First-principles data

LiO2 (space group No. 61), (001) slab, 7.4 Å film
functional: PBEsol+D3(BJ)
VBM depth below vacuum: 4.7 eV

Mo2SSeTe2, sheet
functional: TASK
remark: doubtful
VBM depth below vacuum: 5.2 eV

PtTeCl2 (space group No. 2), two-dimensional structure, 4 layers
functional: TASK
VBM depth below vacuum: 7.1 eV

CsRbTlBi, slab model of the (010) surface, about 9 Å thick (on the ordered crystal's own axes)
functional: r²SCAN
VBM depth below vacuum: 2.4 eV

Sc4GeO8 (space group No. 12), (100) slab, 5.0 Å film
functional: r²SCAN
VBM depth below vacuum: 6.4 eV

MgPb3SnS5 (space group R3m), (11-20) surface, 6.1 Å film
functional: GGA-PBEsol
VBM depth below vacuum: 4.3 eV

RbTlS (space group No. 12), (110) slab, 16.8 Å film
functional: HISS
VBM depth below vacuum: 4.2 eV

Al2O3 (space group No. 36), (100) slab, 19.4 Å film
functional: r²SCAN
VBM depth below vacuum: 9.0 eV

NaRhF6 (space group No. 225), (001) slab, 4.2 Å film
functional: HSE
VBM depth below vacuum: 9.4 eV

SrGeF6 (space group R-3m), (11-20) surface, 7.1 Å film
functional: optB88-vdW
VBM depth below vacuum: 9.4 eV

BaLaAgS3 (space group No. 11), (010) slab, 8.5 Å film
functional: BLYP
VBM depth below vacuum: 4.2 eV

Mg2Zn3S3Te2 (space group R3m), (11-20) surface, 6.1 Å film
functional: MS1
VBM depth below vacuum: 5.7 eV

PbZnTe2 (space group No. 156), two-dimensional structure, 2 layers
functional: GGA-PBEsol
remark: doubtful
VBM depth below vacuum: 5.2 eV

MgSnSi2O6, two-dimensional structure
functional: GGA-PBEsol
remark: doubtful
VBM depth below vacuum: 4.9 eV

CuC3NH4I, neutral nitrogen monovacancy in a sheet, 40-atom cell
functional: HLE17
remark: doubtful
VBM depth below vacuum: 6.0 eV

ordered In0.8Ga0.2As0.2Sb0.8 (space group No. 44), (100) slab, 9.0 Å film
functional: HISS
VBM depth below vacuum: 5.1 eV